Q: What does HISS give for HfMoO₄ (hafnium molybdenum oxide) in I4₁/amd, no. 141?
A: The net magnetic moment μ is 0.3 μB per atom.

Q: What does DFT-PBEsol give for Pt_Pd (6-fold site) in Pd₇ZnAs₂Te₂ in C2/m, no. 12 (1/28 substitution)?
A: The DOS near EF (about ±0.4 eV) is 0.439 states/eV per atom.

Q: What does DFT-PBEsol give for neutral Al_Cr in AgCr₄AlS₈ (silver chromium aluminum sulfide) in F4̄3m, no. 216 (calculated in a cell of 28 atoms) (remark: not the ground state)?
A: The total spin magnetic moment of the cell is 21 Bohr magnetons and the maximum atom-resolved spin moment is 2.749 Bohr magnetons.

Q: What does DFT-PBEsol give for intermetallic LaYZn₄Ga₄ in Cmmm, no. 65?
A: The DOS near EF (about ±0.4 eV) is 0.309 states/eV per atom and the mixing energy relative to YZn₂Ga₂ and LaZn₂Ga₂ in the I4/mmm structure is 3.753 meV/atom.

Task: estimate the DFT-r2SCAN result for Ca₂Cu₄PtGe₃ (calcium copper platinum germanide) in P4̄m2, no. 115.
Answer: cell parameter a 4.098 Å and unit-cell parameter c 10.22 Å

Task: estimate the DFT-PBEsol result for the (110) surface of Ag4SbSe4 in C2/m (14.7 Å film).
Answer: mean nearest-neighbor separation 2.547 Å, film thickness (nucleus to nucleus) 14.58 Å and shortest nearest-neighbor distance 2.439 Å

Q: What does DFT-r2SCAN give for Sr₂SnSb₂ (strontium tin antimonide) in P4/mbm, no. 127?
A: The cell parameter a is 8.333 Å and the unit-cell parameter c is 4.726 Å.

Q: What does DFT-r2SCAN give for SrMgCu₂P₂ (strontium magnesium copper phosphide) in C2/m, no. 12?
A: The density is 4.710 g/cm³, the mean nearest-neighbor separation is 2.532 Å and the mean nearest-neighbour (NN) distance of magnesium for a coordination number of 12 is 2.819 Å.

Task: estimate the HISS result for a neutral Se vacancy (site 8 of 8) in In5Ga3Se8 in Pm (32-atom cell).
Answer: calculated maximum bandgap in the neighbourhood of the Fermi energy 1.056 eV and calculated highest occupied to lowest unoccupied eigenvalue gap 1.056 eV

Q: What does DFT-r2SCAN give for Bi_Te (6-fold site) in CsYZnTe₃ (cesium yttrium zinc telluride) in Cmcm, no. 63 (1/18 substitution)?
A: The cell parameter a is 4.366 Å, the lattice parameter b is 17.25 Å, the unit-cell parameter c is 11.75 Å, the average distance from the dopant site to its nearest neighbor is 2.689 Å and the relative variation of the volume per atom is -0.217 %.

Task: estimate the DFT-r2SCAN result for a (100) slab of MgAuBiTe₃ (magnesium gold bismuth telluride) in P2₁/m, no. 11 (d_slab = 8.4 Å).
Answer: E_vac − EF 3.9 eV

Task: estimate the DFT-PBEsol result for the Eu(101̄0) surface in P6₃/mmc, no. 194 (d_slab = 9.9 Å).
Answer: net magnetic moment μ 7.7 μB per atom

Task: estimate the DFT-PBEsol result for Al_As in Sc₄GeAsTe₂ in P2/m, no. 10 (1/4 substitution).
Answer: DOS near EF (about ±0.4 eV) 0.345 states/eV per atom

Task: estimate the DFT-PBEsol result for neutral Vac_Pt (next to 3 Ni and 9 Pt) in intermetallic CoPt₂Ni₂ in R3m, no. 160 (calculated in a cell of 35 atoms).
Answer: DOS near EF (about ±0.4 eV) 1.353 states/eV per atom, spin polarization ratio near the Fermi energy -53.10 %, total spin magnetic moment of the cell 25.76 Bohr magnetons and maximum atom-resolved spin moment 1.903 Bohr magnetons

Task: estimate the DFT-HSE06 result for Cu substituting for Co in La3CoSn in Pm-3m (1 in 8).
Answer: DOS near EF (about ±0.4 eV) 0.495 states/eV per atom

Q: What does DFT-PBEsol give for intermetallic Ta₄Ti₃VFe₄ in P2/m, no. 10?
A: The bulk modulus K is 209 GPa.